Simulation summary

Cr2PPt8 (space group P4/mmm) was studied in r2SCAN meta-GGA, where its number of electrons in occupied 3d states per Cr atom equals 4.8, its occupied Cr 3d band centre relative to EF equals -2.09 eV, its number of electrons in occupied 5d states per Pt atom equals 8.9, its occupied Pt 5d band centre relative to EF equals -3.66 eV, its number of electrons in occupied 3p states per P atom equals 3.5 and its occupied P 3p band centre relative to EF equals -6.41 eV.
BiCsGeS4 (space group P2_1/c) was studied in r2SCAN + spin-orbit coupling, where its magnitude of the valence-band spin splitting equals 0.00 meV, its VB spin-splitting coefficient α equals 0.00 eV Å, its energy separation of the spin-split conduction bands equals 0.00 meV and its coefficient α of the linear-in-k spin splitting in the conduction band equals 0.00 eV Å.
Within r2SCAN meta-GGA, the 119Sn Mössbauer spectrum of Y2Ir4InSn3 (space group P-4m2) is found to have a ⟨δ⟩ relative to CaSnO3 or SnO2 of 1.44 mm/s.
Al2BaIr (space group R-3m) was studied in r2SCAN meta-GGA (remark: metallic, and in good metals electrons carry most of the heat), where its K/G equals 2.04, its longitudinal sound velocity vL equals 4.21 km/s, its transverse sound velocity equals 2.29 km/s, its mean acoustic wave velocity equals 2.55 km/s, its Debye temperature (ΘD) equals 262 K and its amorphous limit of the lattice thermal conductivity equals 0.58 W/(m K).
Cs6H5Br (space group C2/m) was studied in r2SCAN+rVV10, where its hole mass 2° off [101] equals 1.4 mₑ, its hole effective mass along [10−1] equals 1.8 mₑ and its b-axis hole effective mass equals 2.9 mₑ.
CsKTlBi (space group F-43m) was studied in r2SCAN+rVV10, where its minimum cesium–potassium bond distance d_min equals 3.67 angstrom, its minimum potassium–bismuth bond distance d_min equals 3.67 angstrom and its minimum thallium–bismuth bond distance d_min equals 3.67 angstrom.
Within r2SCAN+rVV10, YHBrCl (space group P-6m2) is found to have an E_hull of 3 meV per atom, a cohesive energy per atom of 4.30 eV/atom and a crystal density of 4.10 g/cm3.
Within r2SCAN meta-GGA, Nb4Ni2N (space group Fd-3m) is found to have a Nb-4d N(EF) per eV per Nb atom of 0.59, a Ni-3d N(EF) per eV per Ni atom of 0.65 and a N-2p N(EF) per eV per N atom of 0.058.
BaPtSi (space group P2_1/c) was studied in r2SCAN meta-GGA, where its minimum platinum–silicon bond distance d_min equals 2.34 angstrom and its minimum barium–platinum bond distance d_min equals 3.18 angstrom.
Within r2SCAN+rVV10, K2CeYS4 (space group P2/m) is found to have an average volume per atom of 26.7 Å^3/atom.
GeMn2MoN (space group P4/mmm) was studied in r2SCAN meta-GGA, where its EFG tensor eigenvalue Vzz for N equals -2.49 ×10²¹ V/m², its N quadrupolar asymmetry parameter ηQ equals 0.00, its N quadrupolar coupling constant CQ (absolute value) equals 1.23 MHz and its N NQR frequency ν_NQR (highest line) equals 0.923 MHz.
MgNbO9Ra3Ta (space group P3m1) was studied in r2SCAN meta-GGA, where its VB1–VB2 splitting equals 0.00 eV.
Au4InZr (space group Cmmm) was studied in r2SCAN meta-GGA, where its E_f equals -0.45 eV/atom.
Within r2SCAN meta-GGA, B2Ba2ClO6Y (space group P2_1/m) is found to have a bulk modulus of 76 GPa.
Rb2AgMnS4 (space group Fddd) was studied in r2SCAN+rVV10, where its E_f equals -0.84 eV/atom.
C3N4Ti8 (space group C2/m) was studied in r2SCAN meta-GGA, where its DOS at the Fermi level equals 0.26 per eV per atom.